Computed values

compound & case & method & remark & change in ionization potential relative to the bare film (from the bulk VBM, averaged over both surfaces) [eV] \\
\hline
unsupported 8-cation-layer (011) slab cleaved from ferroelectric o-HfO2 (Pca21) & polar along c, each face carrying 1 NH3 per 37 Å² surface cell & r²SCAN+rVV10 & not checked against measurements; the bare film is only metastable; it may have no barrier to the lower form; sensitive to the arrangement of H; only metastable & 0.31 \\
free-standing Hf0.5Zr0.5O2 slab (parent phase: non-polar orthorhombic Pbcn, orientation: (100), cation layers: 6) & 4.9 x 5.7 x 5.2 Å reference cell for hkl, interleaved Hf and Zr planes, top and bottom surfaces each with 1 HF adsorbed per 30 Å² cell & one-shot HSE06 on r²SCAN+rVV10 orbitals and geometries & not checked against measurements; the bare film is only metastable; sensitive to the arrangement of H & 0.32 \\
unsupported 8-cation-layer (011) slab cleaved from ferroelectric o-ZrO2 (Pca21) & polar axis [001], adsorbed species: OH⁻ (positive face) and H⁺ (negative face), 2 each per 38 Å² & HSE06 on r²SCAN+rVV10 geometries & not checked against measurements; the bare film is only metastable; it may have no barrier to the lower form; sensitive to the arrangement of H; only metastable & -0.71 \\